First-principles data

A tungsten dopant on a tantalum site (W_Ta) in triple perovskite barium cobalt tantalate (sublattice concentration 1/4) was studied in PBEsol+U, where its net spin moment of the cell equals 5 μB and its largest spin moment on one atom equals 2.537 μB. Within BLYP, a neutral H vacancy (site 2 of 2) in HfSeH2 [R3m] (32-atom cell) (remark: doubtful) is found to have a net spin moment of the cell of 0.334 μB and a largest spin moment on one atom of 0.050 μB. Within DFT (PBEsol), the neutral gallium vacancy (V_Ga) (site 6 of 6) in trigonal ordered Ga0.75Al0.25P [P3m1] (simulation box of 48 atoms) (remark: doubtful) is found to have a net spin moment of the cell of 0.205 μB and a largest spin moment on one atom of 0.048 μB. Within DFT (LDA), an arsenic dopant on a germanium site (As_Ge) in orthorhombic Sr3GeO [Imma] (sublattice concentration 1/8) (remark: doubtful) is found to have a net spin moment of the cell of 0.002 μB and a largest spin moment on one atom of 0.000 μB. The neutral tin vacancy (V_Sn) (8-fold site) in tetragonal HfSn2SiO8 [I-4m2] (simulation box of 48 atoms) was studied in r²SCAN-L, where its net spin moment of the cell equals 4 μB and its largest spin moment on one atom equals 0.385 μB. A silver dopant on a silicon site (Ag_Si) in tetragonal tribarium silicate [I4/mcm] (sublattice concentration 1/4) was studied in DFT (PBEsol), where its net spin moment of the cell equals 1 μB and its largest spin moment on one atom equals 0.229 μB. Within DFT (PBEsol), a manganese dopant on a germanium site (Mn_Ge) in cubic nickel germanate [Fd-3m] (sublattice concentration 1/8) is found to have a net spin moment of the cell of 34.92 μB. A nitrogen dopant on an oxygen site (N_O) (2-fold site) in triclinic H8CdCuO4Cl4 [P-1] (sublattice concentration 1/8) was studied in DFT (PBEsol), where its net spin moment of the cell equals 1 μB and its largest spin moment on one atom equals 0.570 μB.